Calculated properties

Task: estimate the r2SCAN+U result for a (01-12) slab of AlFeF6 [#148] (top layer F, then 2 F).
Answer: offset of occupied surface levels above the VB edge 1.79 eV and isotropic surface stress f (tensile positive) 0.4 N/m

Q: What does r²SCAN give for a (111) slab of MnCuSb (copper manganese antimonide) [#216] (top layer Sb, then Cu)?
A: The vacuum work function is 5.1 eV.

Q: What does HSE give for a (100) slab of InLa3O6 [#36] (top layer half a plane of O, then La, half a plane of O and LaInO2, from the bulk band edges)?
A: The electron affinity χ is 2.1 eV.

Task: estimate the r2SCAN+rVV10 with HSE06 band edges result for O(Te) in BaTe2 (barium ditelluride) [#140].
Answer: zero-phonon line for hole capture in charge state -2 0.66 eV and dFC (hole capture, initial charge state -2) 0.57 eV

Q: What does r²SCAN give for a (201) slab of pyrite-type silicon diarsenide (top layer As, then As and 2 Si)?
A: The vacuum work function is 4.8 eV.

Q: What does HSE give for Cl(O) in wollastonite-2M (calcium metasilicate) (site 4e at 0.24 0.63 0.01)?
A: The (+/-) thermodynamic transition level above the valence band edge is 5.01 eV and the (+/-) thermodynamic transition level below the conduction band edge is 1.70 eV.

Task: estimate the r²SCAN result for the (110) surface of CuWO4 [P-1] (ending in O over WO, from the bulk band edges).
Answer: VBM depth below vacuum 7.8 eV

Q: What does r²SCAN give for a (100) slab of VMn2Ge [#225] (top layer 2 Mn, then VGe)?
A: The vacuum work function is 3.5 eV.

Task: estimate the r²SCAN result for a (110) slab of CdAg2SiSe2S2 [#5] (top layer half a plane of Cd, then Se, from the bulk band edges).
Answer: VBM depth below vacuum 5.5 eV

Q: What does r²SCAN give for a (10-2) slab of NbGaCa4O8 [#14] (top layer Ca, then O)?
A: The depth of empty surface states below the conduction band minimum is 0.77 eV and the isotropic surface stress f (tensile positive) is 0.3 N/m.

Q: What does r2SCAN with HSE06 band edges give for V(Ti) in AlIrFeTi [#216]?
A: The unpaired electron number in the q = -2 state is 2 and the unpaired electron number in the q = -4 state is 0.00.

Q: What does r2SCAN with HSE06 band edges give for V(O) in Ga2Na8O7 [#14] (site 4e at 0.04 0.65 0.61, in the growth that favours it most) (remark: further charges may be stable)?
A: The E_form at the VBM (q = +2) is -3.93 eV, the E_form at the VBM (q = +1) is -1.96 eV and the E_form at the VBM (q = 0) is 0.60 eV.

Q: What does HSE give for the (0001) surface of ZnFeIrO6 [P-31c] (ending in Zn over 3 O, from the bulk band edges)?
A: The VBM depth below vacuum is 5.5 eV.

Task: estimate the r2SCAN with HSE06 band edges result for Mg(Al) in AlLa3O6 [#36].
Answer: unpaired electron number in the q = +1 state 0.00, unpaired electron number in the q = 0 state 1 and unpaired electron number in the q = -1 state 0.00

Q: What does r2SCAN with HSE06 band edges give for Cu vacancy in Cu2ScGaO4 [P-3m1]?
A: The unpaired electron number in the q = 0 state is 1 and the unpaired electron number in the q = -1 state is 0.00.

Task: estimate the r2SCAN+rVV10 result for a (0001) slab of As2Se3 (arsenic triselenide) [#164] (top layer Se, then As).
Answer: surface energy 0.2 J/m²

Task: estimate the r2SCAN with HSE06 band edges result for Ce on Mg's site in inverse spinel MgGa2O4 [Imma] (remark: further charges may be stable).
Answer: unpaired electron number in the q = +2 state 0.00 and unpaired electron number in the q = +1 state 1

Q: What does HSE give for F(S) in AsS2 [#4] (site 2a at 0.32 0.51 0.44)?
A: The (+/-) thermodynamic transition level above the valence band edge is 1.33 eV and the (+/-) thermodynamic transition level below the conduction band edge is 0.72 eV.

Q: What does r²SCAN give for a self-trapped electron in 3R-copper gallium oxide (remark: no self-trapped carrier was found)?
A: The self-trapping energy is 0.00 eV.

Task: estimate the r²SCAN result for a (111) slab of Cr3Si-type PtNb3 (top layer half a plane of Pt, then 3 Nb).
Answer: isotropic surface stress f (tensile positive) 2.1 N/m

Q: What does r²SCAN give for a random alloy of Sc1.5In0.5Ge2O7 [#12]?
A: The formation energy from the elements is -2.5 eV/atom.

Q: What does r2SCAN with HSE06 band edges give for As(Ge) in cubic antiperovskite Ca3GeO [#221] (in the growth that favours it most)?
A: The formation energy (EF = Eg/2) is 0.37 eV.

Task: estimate the r2SCAN+rVV10 result for SnPd2O6 [#12].
Answer: monolayer ionization energy 8.06 eV, electron affinity of the monolayer 6.18 eV, monolayer thickness between outermost atomic centers 2.01 Å, monolayer strain on release from the crystal -0.6 %, bulk interlayer spacing 4.23 Å and shortest interlayer contact 2.85 Å

Q: What does HSE give for a (110) slab of NbCa6O8 [#225] (top layer half a plane of Ca, then 2 O, from the bulk band edges)?
A: The electron affinity χ is 2.4 eV.

Task: estimate the r2SCAN+rVV10 result for a (010) slab of SnLa6P4 [#63] (top layer Sn (out of LaSn), then 2 La, La (out of LaSn) and 2 P).
Answer: change in distance of the outermost Sn atoms from the slab midplane on relaxation -0.41 Å

Q: What does r²SCAN give for a (001) slab of LaAgSe2O8 [#2] (top layer O, then O and O)?
A: The change in distance of the outermost O atoms from the slab midplane on relaxation is -0.24 Å.

Task: estimate the HSE result for Zr2SeS3 [#12].
Answer: theoretical Eg (1L) 1.66 eV

Q: What does r²SCAN give for a nearest-neighbor C(O)–Si(Hf) pair in monoclinic hafnium oxide?
A: The metastable (5+/4+) thermodynamic transition level above the valence band edge is 0.30 eV, the metastable (2+/+) thermodynamic transition level above the valence band edge is 2.45 eV, the metastable (+/0) thermodynamic transition level above the valence band edge is 2.81 eV, the metastable (0/-) thermodynamic transition level above the valence band edge is 2.44 eV and the metastable (-/2-) thermodynamic transition level above the valence band edge is 2.64 eV.

Task: estimate the r²SCAN result for dilute B(N) in hexagonal divanadium nitride (remark: with a chemical potential of -3.22 eV for the replaced atom).
Answer: solution energy relative to the elemental solute -0.99 eV

Task: estimate the r2SCAN+rVV10 with HSE06 band edges result for P on S's site in Ag3NbS4 [P-43m].
Answer: (0/-) thermodynamic transition level above the valence band edge 1.01 eV and (0/-) thermodynamic transition level below the conduction band edge 1.54 eV

Q: What does r²SCAN give for a (001) slab of Bi2HoO4Br [#123] (top layer half a plane of Br, then Bi)?
A: The surface energy is 0.4 J/m².

Task: estimate the r2SCAN with HSE06 band edges result for V(K) in YBaKSi2O7 [#14] (remark: further charges may be stable).
Answer: (0/-) thermodynamic transition level above the valence band edge 1.39 eV and (0/-) thermodynamic transition level below the conduction band edge 5.10 eV